DFT results

- Mo(110) surface under thermal ALD of Mo with MoO2I2, CH3CH2I and H2 supplied in turn, doses: 10 Pa for 2 s then 100 Pa for 10 s then 100 Pa for 10 s, with 5 s purges: a mean-field microkinetic model on rev-vdW-DF2 (worse than guessing on published processes) (remark: this model missed its lab check; saturation is unsure, as dense layers rebuild the surface; no growth of Mo; that may be false, as this functional puts deposition too far uphill; not yet steady) net per-cycle Mo growth at 200 °C 0.0090 atoms/nm²